First-principles data

Calculations on the Fm-3m PbSe(111)/P-42_1m BaSe3(100) heterojunction with r2SCAN+rVV10 with HSE06 band edges yield a hole barrier from PbSe into BaSe3 of 0.770 eV and an electron barrier from BaSe3 into PbSe of -0.776 eV.
With r2SCAN+rVV10 with HSE06 band edges, we obtain for the P-4m2 AlInAs2(100) [zincblende (110)]/Fm-3m PbS(110) heterojunction, fit 2 a hole barrier from AlInAs2 into PbS of 0.155 eV and an electron barrier from PbS into AlInAs2 of 1.11 eV.
Calculations on the Fm-3m Ar(111)/Fm-3m SrF2(111) heterojunction with r2SCAN+rVV10 with HSE06 band edges yield a hole barrier from Ar into SrF2 of -1.57 eV and an electron barrier from SrF2 into Ar of -0.230 eV.
With r2SCAN+rVV10 with HSE06 band edges, we obtain for R-3m CuAlO2(01-12) on Fd-3m Si(110) a hole barrier from CuAlO2 into Si of -0.952 eV and an electron barrier from Si into CuAlO2 of 1.43 eV.
With r2SCAN+rVV10 with HSE06 band edges, we obtain for the F-43m NbRuSb(110)/I-42d CdSiAs2(101) heterojunction a hole barrier from NbRuSb into CdSiAs2 of 0.153 eV and an electron barrier from CdSiAs2 into NbRuSb of -0.307 eV.
Calculations on P21/m ZrSe3(101) on C2221 BaNb2O6(021) with r2SCAN+rVV10 with HSE06 band edges yield a hole barrier from ZrSe3 into BaNb2O6 of 3.30 eV and an electron barrier from BaNb2O6 into ZrSe3 of -0.0972 eV.
Calculations on Pnnm CaCl2(010) on P4/nmm LaCuOS(101), fit 2 with r2SCAN+rVV10 with HSE06 band edges yield a hole barrier from CaCl2 into LaCuOS of -3.25 eV and an electron barrier from LaCuOS into CaCl2 of 0.938 eV.
With r2SCAN+rVV10 with HSE06 band edges, we obtain for the F-43m GaAs(111)B/R-3m RbSmO2(10-14) heterojunction (remark: 4f levels left out) a hole barrier from GaAs into RbSmO2 of 2.17 eV and an electron barrier from RbSmO2 into GaAs of -1.41 eV.
With r2SCAN+rVV10 with HSE06 band edges, we obtain for the Pbcn AlTaO4(010)/R-3m Sb2Te3(0001) heterojunction a hole barrier from AlTaO4 into Sb2Te3 of -2.59 eV and an electron barrier from Sb2Te3 into AlTaO4 of 2.19 eV.
With r2SCAN+rVV10 with HSE06 band edges, we obtain for the Fm-3m Cs2PtCl6(111)/Fm-3m Cs2SnCl6(111) heterojunction a hole barrier from Cs2PtCl6 into Cs2SnCl6 of 0.435 eV and an electron barrier from Cs2SnCl6 into Cs2PtCl6 of -0.330 eV.
With r2SCAN+rVV10 with HSE06 band edges, we obtain for the Fm-3m SrF2(110)/Pca2_1 ZrO2(110) heterojunction a hole barrier from SrF2 into ZrO2 of -2.83 eV and an electron barrier from ZrO2 into SrF2 of 0.744 eV.
With r2SCAN+rVV10 with HSE06 band edges, we obtain for Pnma Ca2Sn(100) on Pnma Sr2Si(100) a hole barrier from Ca2Sn into Sr2Si of 0.637 eV and an electron barrier from Sr2Si into Ca2Sn of 0.224 eV.